* PdAl5 (I4/mcm): PBEsol (remark: without LO-TO splitting) highest-frequency Γ mode without LO–TO splitting 423 cm^-1
* BaAuIn2Si (I4mm): MS2 cell volume per atom 24.7 Å3/atom
* gallium tantalate (F-43m): PBEsol Debye temperature from elastic wave velocities 262.2 K
* Al1 Ba4 Ga4 Si3 (I-42m): MS0 (remark: doubtful: it includes the strain energy of another functional's geometry) formation energy referenced to the P4/nmm phases of BaGaAl and BaGaSi 8.242 meV atom⁻¹
* Ag3 Sn1 (Pmm2): PBEsol isotropically averaged Drude plasma energy 7.282 eV, ⟨ρλ⟩ (orientational average) 10.95 10⁻¹⁶ Ω m²
* Ge1 Si2 Ti2 V1 (Cmmm): PET-MAD-S 1.6 (machine-learned potential) bulk modulus B0 132 GPa
* As2 S1 Te2 (R-3m), under 1 GPa: rev-vdW-DF2 lowest q = 0 optical phonon frequency ν_opt (minus sign if imaginary) 52.07 cm^-1
* Gd1 Ge2 In1 Pt1 (I-4m2): AM05+U net magnetic moment μ 1.43 μB/atom
* Nb4CuSn (I422), on the lattice of Nb4CuGa: SevenNet-0 (machine-learned potential) (remark: without LO-TO splitting) highest-frequency Γ mode without LO–TO splitting 285 cm^-1
* Al1 O6 Ru1 Sr2 (Fm-3m), +1.5% (001) biaxial strain, out-of-plane dimension fixed: HSE12s (remark: not the ground state) max. atomic spin moment ms 1.877 μ_B, energy relative to the unstrained structure 6.846 meV atom⁻¹, average of the two in-plane principal stresses (tension taken as positive) 6.289 GPa
* Hf1 N3 V2 (P-6m2): MS2 theoretical band-gap energy 0.00 eV
* Al2 N1 P1 (P3m1), ε_biax = +1.6% in the (11-20) plane: PET-OMat-S (machine-learned potential) energy relative to the unstrained structure 5.676 meV atom⁻¹, average of the two in-plane principal stresses (tension taken as positive) 3.679 GPa